First-principles data

PET-OMat-S (machine-learned potential) run on ordered Ba0.5Ca0.5ZnGe in Imm2 finished: bulk modulus = 42 GPa
SevenNet-l3i5 (machine-learned potential) run on BaCdAg2Zn in F222 finished: bulk modulus = 41 GPa
PBEsol+DMFT run on YZr2Ni in P4mm finished: calculated band gap = 0.00 eV
DFT-r2SCAN run on CsCl-type PdAl finished: lattice constant a = 3.052 Å, density = 7.795 g/cm³, mean distance to the nearest neighbour = 2.643 Å, shortest distance from Pd to its first shell of neighbours = 2.643 Å, longest distance from Pd to its first shell of neighbours = 2.643 Å; vs lab value: a = 3.053 Å (B2, high-temperature phase, 560-700 C), density = 7.812 g/cm³ (cubic, phase stable above 1128 K, X-ray)